Ir3Rh, (111)-oriented film, approximately 9 Å thick, with Fe on the outermost Rh sites; hybrid DFT (HSE06) (remark: doubtful); net magnetization: 0.55 μ_B/atom
Pt2PdB (space group Cmcm), (100) surface, 8.4 Å film; mBEEF; N(E) within ~0.2 eV of E_F: 0.549 states/eV per atom
Sr2Cu3O5 (100) surface (space group #65), t_film = 3.9 Å; BLYP; calculated band gap: 0.00 eV
HfTiTa2Cr2 (space group #12); DFT (r2SCAN); mean atomic volume: 16.1 Å3/atom
NaTl2AlF6 (space group #225), Zn incorporated on the Tl sublattice, on 1 of 8 sublattice sites; DFT-PBEsol; substitution energy E_sub: 2.23 eV
YPt2In (010) surface (space group #11), t_film = 10.9 Å; r2SCAN+SOC; electron work function: 4.18 eV
Fe3Pd5 (110) surface (space group #123), t_film = 3.8 Å; HSEsol; calculated band gap: 0.00 eV
OsRuP4 (110) surface (space group #10), t_film = 7.5 Å; BLYP (remark: doubtful: it includes the strain energy of another functional's geometry); γ_surf: 1.03 J m-2